Simulation summary

TMCS on bare Ru(10-10), associative (non-dissociative) adsorption at 1.09 nm⁻²
functional: vdW-DF2
remark: the same calculation in r2SCAN+rVV10 missed its lab check; at best metastable, as a reacted form is lower in r2SCAN+rVV10
adsorption energy (negative if bound): -0.65 eV